Formula	Symmetry	Case	Functional	Remark	Result
trigonal SrMn2Sb2	P-3m1	-	HSE12s	not the ground state; doubtful: it relaxed to a cell whose proportions differ from the given one's by over 8%	max. atomic spin moment ms 4.773 μB
tetragonal Sr2CuZnO4	P4/mmm	+2% biaxial strain in the (001) plane	DFT-r2SCAN	-	unit-cell edge length a 3.852 Å; c-axis lattice parameter 8.802 Å; theoretical density 4.681 g/cm3; average nearest-neighbor distance ⟨dNN⟩ 2.021 Å; minimum distance from Zn to its nearest neighbors 1.751 Å; maximum first-shell Zn–neighbour separation r_max 1.751 Å
trigonal ordered Mg0.375Hg0.625S0.75Se0.25	P3m1	-	r²SCAN+rVV10+SOC	-	cell volume per atom 25.1 A^3/atom
orthorhombic Ti6Cd2Cu	Fmmm	+1.5% uniaxial strain along [010]	HISS	-	computed band-gap energy 0.00 eV